* amorphous In-Ga-Zn-O (In:Ga:Zn = 2:3:1), In atom (bonded to 5 O; 3.22 Å from the defect) at interstitial H (charge +1; as a hydroxyl; nearest metals Ga at 2.3 Å, Zn at 2.5 Å, In at 2.6 Å, Ga at 3.0 Å and In at 3.2 Å): r2SCAN meta-GGA (remark: such values missed their lab check, which had only other elements; a learned potential made the glass; the sign means little, as η is near 1) ¹¹⁵In quadrupole coupling C_Q (eQV_zz/h) -128 MHz, EFG asymmetry parameter η 0.91
* amorphous In-Ga-Zn oxide (In:Ga:Zn = 3:1:1), In atom (bonded to 5 O; 2.69 Å from the defect) at an O vacancy holding two H (charge +2; as one H on metal and a hydroxyl; the missing O was bonded to 2 In and 1 Ga; nearest metals Ga at 1.7 Å, In at 2.3 Å, In at 2.9 Å, In at 3.3 Å and Zn at 3.4 Å): HSE06 on r2SCAN geometries (remark: such values missed their lab check, which had only other elements; a learned potential made the glass; includes a lasting rearrangement of the glass) ¹¹⁵In quadrupole coupling C_Q (eQV_zz/h) -119 MHz
* a-In2O3, In atom (bonded to 6 O; 2.78 Å from the defect) at an O vacancy (charge +2; the missing O was bonded to 4 In; nearest metals In at 2.2 Å, In at 2.6 Å, In at 2.7 Å, In at 2.8 Å and In at 3.6 Å): HSE06 on r2SCAN geometries (remark: such values missed their lab check, which had only other elements; a learned potential made the glass; includes a lasting rearrangement of the glass) ¹¹⁵In quadrupole coupling C_Q (eQV_zz/h) 191 MHz
* amorphous InGaO_x (In/Ga = 1/5), In atom (bonded to 6 O; 3.44 Å from the defect) at interstitial H (charge +1; as a hydroxyl; nearest metals Ga at 2.4 Å, Ga at 2.6 Å, Ga at 2.9 Å, Ga at 2.9 Å and In at 3.1 Å): r2SCAN meta-GGA (remark: such values missed their lab check, which had only other elements; a learned potential made the glass; includes a lasting rearrangement of the glass) ¹¹⁵In quadrupole coupling C_Q (eQV_zz/h) -153 MHz, EFG asymmetry parameter η 0.70
* amorphous InGaZnO4 cooled from the melt at 3 K/ps, In atom (bonded to 5 O; 3.72 Å from the defect) at an O vacancy (charge 0; the missing O was bonded to 1 In, 1 Ga and 1 Zn; nearest metals Zn at 1.5 Å, In at 1.6 Å, Ga at 2.6 Å, Ga at 3.3 Å and In at 3.7 Å): r2SCAN meta-GGA (remark: such values missed their lab check, which had only other elements; a learned potential made the glass) ¹¹⁵In quadrupole coupling C_Q (eQV_zz/h) 97 MHz, EFG asymmetry parameter η 0.65
* amorphous In-Ga-Zn-O (In:Ga:Zn = 10:1:1), In atom (bonded to 5 O; 3.41 Å from the defect) at interstitial H (charge -1; as a hydroxyl; nearest metals In at 2.4 Å, In at 2.7 Å, In at 2.8 Å, Ga at 2.9 Å and In at 3.4 Å): HSE06 on r2SCAN geometries (remark: such values missed their lab check, which had only other elements; a learned potential made the glass; the structure isn't a minimum in HSE06; it may ionize in a larger cell; metals trap two of the electrons, and in HSE06 such forms are almost never as stable as charge +1; includes a lasting rearrangement of the glass) ¹¹⁵In quadrupole coupling C_Q (eQV_zz/h) -204 MHz
* amorphous InGaO_x (In/Ga = 1/1), In atom (bonded to 6 O at 2.10 to 2.34 Å), quenched structure 7, no defects: r2SCAN with semicore states (remark: such values missed their lab check, which had only other elements; a learned potential made the glass; the sign means little, as η is near 1) ¹¹⁵In quadrupole coupling C_Q (eQV_zz/h) 165 MHz
* amorphous InZnO_x (In/Zn = 2/1), In atom (bonded to 5 O; to 6 O without the defect; 2.08 Å from the defect) at an O vacancy with one H 2.7 Å away (charge -1; as H on metal; the missing O was bonded to 3 In and 1 Zn; the metals nearest to the vacant site are In at 1.5 Å, In at 2.1 Å, Zn at 2.2 Å, In at 2.4 Å and In at 3.7 Å): LAK on r2SCAN geometries (remark: such values missed their lab check, which had only other elements; a learned potential made the glass; it may ionize in a larger cell; metals trap two of the electrons, and in HSE06 such forms are almost never as stable as charge +1) ¹¹⁵In quadrupole coupling C_Q (eQV_zz/h) 148 MHz
* amorphous In-Ga-Zn oxide (In:Ga:Zn = 1:4:1), In atom (bonded to 6 O; to 5 O without the defect; 3.84 Å from the defect) at an O vacancy (charge 0; the missing O was bonded to 1 In, 1 Ga and 1 Zn; nearest metals Ga at 1.5 Å, In at 1.8 Å, Zn at 2.5 Å, Ga at 3.3 Å and Ga at 3.5 Å): HSE06 on r2SCAN geometries (remark: such values missed their lab check, which had only other elements; a learned potential made the glass) ¹¹⁵In quadrupole coupling C_Q (eQV_zz/h) 198 MHz
* amorphous In-Ga-Zn-O (In:Ga:Zn = 2:1:3), In atom (bonded to 6 O; 2.52 Å from the defect) at interstitial H (charge +1; as a hydroxyl; nearest metals Zn at 2.4 Å, Zn at 2.5 Å, In at 2.5 Å, Ga at 2.7 Å and In at 2.7 Å): r2SCAN meta-GGA (remark: such values missed their lab check, which had only other elements; a learned potential made the glass; includes a lasting rearrangement of the glass) ¹¹⁵In quadrupole coupling C_Q (eQV_zz/h) 74 MHz, EFG asymmetry parameter η 0.56
* amorphous InZnO_x (In/Zn = 1/1), In atom (bonded to 6 O at 2.07 to 2.62 Å), quenched structure 7, no defects: r2SCAN with semicore states (remark: such values missed their lab check, which had only other elements; a learned potential made the glass) ¹¹⁵In quadrupole coupling C_Q (eQV_zz/h) 303 MHz
* amorphous InZnO_x (In/Zn = 5/1), In atom (bonded to 5 O; 3.24 Å from the defect) at an O vacancy holding two H (charge +2; as one H on metal and a hydroxyl; the missing O was bonded to 2 In and 1 Zn; nearest metals Zn at 1.9 Å, In at 2.3 Å, In at 2.5 Å, Zn at 2.7 Å and In at 3.4 Å): LAK on r2SCAN geometries (remark: such values missed their lab check, which had only other elements; a learned potential made the glass) ¹¹⁵In quadrupole coupling C_Q (eQV_zz/h) -169 MHz